Computed values

With r2SCAN+rVV10, we obtain for the reaction S-S + NH3 → S-NH2 + H-S of one molecule with one S-S bond in GeS2 (amorphous) (at one 2.05 Å bond picked for a low transition state and for a low product, with the attacked S bonded to 1 S and 1 Ge, and the leaving S to 1 S and 1 Ge at an angle of 104° to the bond, with the molecule beside it, before it reacts) (remark: a learned potential made the glass; other bonds change too) a distance between the attacked and leaving S atoms of 2.05 Å, a d(S–N) between the attacked atom and the N from the molecule of 3.41 Å, a N(molecule)–H(transferred) distance of 1.03 Å and an internuclear distance r from the migrating H to the leaving-group S of 2.76 Å.